With HSE06 hybrid DFT, we obtain for the oxygen vacancy with added hydrogen near the interface between Si4O5N2 and (001) silicon (0.3 Å into the amorphous Si4O5N2 from interface 1) (remark: one site in one model; not checked against measurements) a binding energy (positive if bound) relative to interstitial H 4.3 Å into the amorphous Si4O5N2 (Fermi level at the VBM of Si) of 0.90 eV and a binding energy (positive if bound) relative to interstitial H 4.3 Å into the amorphous Si4O5N2 (Fermi level at mid-gap of Si) of 0.90 eV.